formula	space group	case	theory	remark	electronic DOS in a window of about ±0.2 eV centered on the Fermi energy [states/eV per atom]
Ru3CoAgAl4	Fmm2	+3.6% biaxial strain in the (001) plane	HSE	doubtful: the average over energy may be far from the value at the Fermi level itself, and can even change the other way	0.282